First-principles data

Formula	Space group	System	Functional	Remark	Result
rubidium peroxide	Immm	-	DFT-r2SCAN	-	one-dimensional rms displacement of Rb atoms at 0 K 0.050 angstrom; one-dimensional rms displacement of O atoms at 0 K 0.072 angstrom
Hg4TeSeS2	I-42m	holes	r2SCAN with spin–orbit coupling	The undoped crystal's own electrons and holes change the coefficient by 10 μV/K or more up to 10¹⁹ per cm³ at 300 K, up to 10²⁰ at 600 K and up to 10²⁰ at 900 K, and the second set's often at heavier doping and lower temperature too. Those values, of which some even have their sign reversed, hang on the gap, and on giving electrons and holes the same relaxation time. r2SCAN usually makes a gap too narrow	Seebeck coefficient (1e+18 cm⁻³ doping, 900 K) -36 μV K⁻¹; Seebeck coefficient (1e+19 cm⁻³ doping, 900 K) -11 μV K⁻¹; Seebeck coefficient (1e+20 cm⁻³ doping, 900 K) 169 μV K⁻¹; Seebeck coefficient (1e+21 cm⁻³ doping, 900 K) 127 μV K⁻¹